Calculated properties

alpha-cristobalite SiO₂ (101) surface carrying 4.9 × 10¹⁴ single silanols/cm², band of the Hf-N stretch of N bonded to two C and Hf (mixed with the rock of CH3 bonded to N; symmetric N-C stretch of CH3 bonded to N; the higher in wavenumber of 2 such; 2 modes per cell) at the reacting site after the step Al-O-H* + Hf(NMe2)4 → Al-O-Hf(NMe2)3* + HNMe2 (earlier: AlMe3 monomer binds at O-H and loses Me as CH4, then H2O replaces the grafted group's Me with OH, releasing CH4 (twice)), 1.6 nm² surface cell; r²SCAN+rVV10 (remark: not checked against measurements; the product may have lower forms); infrared intensity (per cell, field normal to the surface) 21 km/mol